[r2SCAN] cubic Ru2MgSb (space group Fm-3m, cubic): electrons per atom (filled shells, Ru 4d) = 7.9, band centre from the Fermi level (filled shells, Ru 4d) = -1.94 eV, electrons per atom (filled shells, Sb 5s) = 1.4, band centre from the Fermi level (filled shells, Sb 5s) = -10.72 eV, electrons per atom (filled shells, Sb 5p) = 3.3, band centre from the Fermi level (filled shells, Sb 5p) = -4.73 eV
[r2SCAN] tetragonal Mn4LiN4 (space group I4/m, tetragonal): nearest neighbours (Mn–N) = 1.91 Å, nearest neighbours (Li–N) = 2.54 Å
[r2SCAN+rVV10] monoclinic Sn2CdO2BrCl (space group Cm, monoclinic): mean electron mass = 0.51 electron masses
[r2SCAN] hexagonal Sn5Ba (space group P6/mmm, hexagonal): electrons per atom (filled shells, Ba 5p) = 6.0, band centre from the Fermi level (filled shells, Ba 5p) = -14.15 eV, electrons per atom (filled shells, Sn 5s) = 1.6, band centre from the Fermi level (filled shells, Sn 5s) = -6.84 eV, electrons per atom (filled shells, Sn 5p) = 2.6, band centre from the Fermi level (filled shells, Sn 5p) = -2.92 eV
[r2SCAN] ScZr2Sn2 (space group P4/mbm): nearest neighbours (Zr–Sn) = 2.92 Å, nearest neighbours (Sc–Sn) = 2.96 Å
[r2SCAN] PaRu2Au (space group P4/mmm): unscreened plasma energy of free electrons = 5.51 eV, least unscreened plasma energy over polarisations = 4.85 eV, lowest plasmon = 14.11 eV, sunlight absorbed by an opaque piece = 43 %, daylight through a 10 nm film = 22 %, width of hyperbolic range = 0.00 eV
[r2SCAN] Pd3Ag4Au4 (space group Immm): mean Bader basin volume (Pd) = 15.9 Å³, mean Bader basin volume (Ag) = 15.6 Å³, mean Bader basin volume (Au) = 18.2 Å³
[HSE06] triclinic zinc phosphate (space group P-1, triclinic): calculated band gap = 5.28 eV
[r2SCAN] UO3 (space group P212121): energy above hull = 22 meV/atom, cohesive energy = 6.71 eV/atom, density = 8.80 g/cm³, formation energy with spin-orbit coupling = -3.258 eV/atom [measured: density 8.85 g/cm³ (η, X-ray); UO3 (amorphous): formation enthalpy -288.8 kcal/mol (298 K)]
[r2SCAN] ThNiAl4Si2 (space group P4/mmm): energy of formation = -0.44 eV per atom
[r2SCAN] tetragonal Ga2InIr3 (space group P4/mmm, tetragonal): interband ε2 (0.5 eV) = 36, interband ε2 (0.75 eV) = 22, interband ε2 (1 eV) = 16, interband ε2 (1.25 eV) = 13, interband ε2 (1.5 eV) = 14, interband ε2 (2 eV) = 15
[r2SCAN+rVV10] monoclinic Ca3Rb2Br8 (space group C2/m, monoclinic): mean Bader charge (Rb) = 0.86 e, mean Bader charge (Ca) = 1.57 e, mean Bader charge (Br) = -0.80 e